DFT results

Q: What does r2SCAN+rVV10 with HSE06 band edges give for a Cu(110) contact to MoSi2N4 monolayer (remark: this method failed a lab check: a barrier's change between two contacts, against spectra)?
A: The Schottky barrier to the conduction band is 0.0239 eV and the Schottky barrier to the valence band is 2.35 eV.

Task: estimate the r2SCAN+rVV10 result for an Al(111) [Fm-3m]/ZnS(0001)A [P63mc] junction.
Answer: minimum interfacial distance 2.28 Å and dipole potential step across the interface -0.809 eV

Task: estimate the r2SCAN+rVV10 result for a ZrC(100) [Fm-3m]/CaP(10-10) [P-62m] junction.
Answer: minimum interfacial distance 1.85 Å and dipole potential step across the interface 0.485 eV

Task: estimate the r2SCAN+rVV10 with HSE06 band edges result for LaN(100) [Fm-3m] covered by TaTe4(110) [P4/mcc] (remark: this method failed a lab check: a barrier's change between two metals on one substrate).
Answer: Schottky barrier to the conduction band 0.135 eV and Schottky barrier to the valence band 0.507 eV

Q: What does r2SCAN+rVV10 with HSE06 band edges give for Cu2HgSiSe4(110) [Pmn21] covered by YH2(111) [Fm-3m] (remark: this method failed a lab check: a barrier's change between two metals on one substrate)?
A: The Schottky barrier to the conduction band is 0.264 eV and the Schottky barrier to the valence band is 0.776 eV.

Q: What does r2SCAN+rVV10 give for P21/c La2SiO5(010) on Cmce P(010)?
A: The work per unit area to separate the interface into two free surfaces is 0.421 J/m2, the minimum interfacial distance is 1.82 Å and the dipole potential step across the interface is -0.673 eV.

Task: estimate the r2SCAN+rVV10 with HSE06 band edges result for Im-3m Nb(110) on Cmc21 BaMgF4(010) (remark: this method failed a lab check: a barrier's change between two metals on one substrate).
Answer: Schottky barrier to the conduction band 2.09 eV and Schottky barrier to the valence band 7.37 eV

Q: What does r2SCAN+rVV10 give for Fm-3m TiN(100) on P2/c GdTaO4(010)?
A: The minimum interfacial distance is 2.16 Å and the dipole potential step across the interface is -0.502 eV.